First-principles data

Crystal; Symmetry; System; Functional; Remark; Energy of formation [eV]
cubic Sr3MgP; #221; neutral Mg monovacancy (VMg), pure-element reservoirs, 40-atom supercell; DFT (PBEsol); doubtful; 0.32